Computed values

[G0W0 with the Bethe-Salpeter equation (from r²SCAN)] NaLiMo2O2Br2F8 in P-1: energy of the lowest-lying direct excitonic state at the G₀W₀+BSE level = 1.46 eV
[G0W0 with the Bethe-Salpeter equation (from r²SCAN)] triclinic RhTa9O24 in P1, #1: energy of the lowest-lying direct excitonic state at the G₀W₀+BSE level = 1.95 eV, binding energy of the lowest-lying singlet exciton with one-shot GW energies = 1.28 eV
[G0W0 with the Bethe-Salpeter equation (from r²SCAN)] triclinic RhTa13O34 in P-1, #2: energy of the lowest-lying direct excitonic state at the G₀W₀+BSE level = 1.91 eV, binding energy of the lowest-lying singlet exciton with one-shot GW energies = 1.28 eV
[G0W0 with the Wannier-Mott model (from r²SCAN)] 2H-AlP (remark: with the binding by the Wannier-Mott model): energy of the lowest-lying direct excitonic state at the G₀W₀+BSE level = 3.54 eV
[G0W0 with the Wannier-Mott model (from r²SCAN)] zinc-blende BP in F-43m (remark: with the binding by the Wannier-Mott model): energy of the lowest-lying direct excitonic state at the G₀W₀+BSE level = 4.49 eV